Calculated properties

Q: What does r2SCAN + Kubo-Greenwood on PBEsol geometries give for randomly placed Co atoms on Cu sites in CuAl2 [I4/mcm] (11.9 per 100 lattice sites, or 36% of the Cu sites, atoms at rest, averaged over directions)?
A: The residual resistivity ρ0 is 22.9 μΩ-cm and the ρ_res/c (c = defect concentration) is 1.9 μΩ cm per % of sites.

Task: estimate the LDA + Kubo-Greenwood on PBEsol geometries result for random substitution of aluminum by phosphorus in NiAl [Pm-3m] (11.8 per 100 lattice sites, or 24% of the Al sites, atoms at rest, averaged over directions) (remark: many defects may have changed form on relaxing; not fully relaxed).
Answer: residual resistivity ρ0 67.2 μΩ-cm and ρ_res/c (c = defect concentration) 5.7 μΩ cm per % of sites